Calculated properties

HfMoCN (space group P-3m1, no. 164), 2:2 superlattice by optB88-vdW (remark: doubtful: it includes the strain energy of another functional's geometry) => ΔEf -0.70 eV/atom
TiCrNi2Sb2 (space group R3m) by SevenNet-l3i5 (machine-learned potential) => ΔEf -0.32 eV/atom